DFT results

Q: What does PET-OMat-S (machine-learned potential) give for fluorite CaF2 (-1.5% uniaxial strain along [110])?
A: The strain energy is 0.912 meV/atom and the σ_uniaxial (tensile > 0) is -1.394 GPa.

Q: What does PET-OMat-S (machine-learned potential) give for In2Ga2As3Sb in P3m1, No. 156 (+1% biaxial strain in the (0001) plane, other dimensions held)?
A: The strain energy is 1.855 meV/atom and the average in-plane normal stress (+ tensile, − compressive) is 1.023 GPa.

Task: estimate the HSE06 result for B4N2PAs in P3m1, No. 156 (+1.5% shear strain between [11-20] and [0001]).
Answer: strain energy 1.024 meV/atom and shear stress 2.398 GPa

Q: What does vdW-DF3-opt1 give for GaO in Imm2, No. 44 (-0.5% uniaxial strain along [010])?
A: The strain energy is 0.219 meV/atom and the σ_uniaxial (tensile > 0) is -0.443 GPa.

Task: estimate the PET-OMAD-S (machine-learned potential) result for zinc-blende SiGe in F-43m (+1.2% uniaxial strain along [001]).
Answer: strain energy 0.895 meV/atom and σ_uniaxial (tensile > 0) 1.110 GPa

Q: What does r²SCAN give for NaLiCuPS4 in I-4, No. 82 (+0.8% biaxial strain in the (001) plane)?
A: The strain energy is 0.319 meV/atom and the average in-plane normal stress (+ tensile, − compressive) is 0.322 GPa.

Task: estimate the GGA-PBEsol result for BaTaNbO6 in Cm, No. 8 (+1.5% uniaxial strain along [001]).
Answer: strain energy 1.250 meV/atom and σ_uniaxial (tensile > 0) 1.680 GPa

Q: What does optPBE-vdW give for HfZrSe2Te2 in Cm, No. 8 (+3% biaxial strain in the (100) plane)?
A: The strain energy is 13.65 meV/atom and the average in-plane normal stress (+ tensile, − compressive) is 2.536 GPa.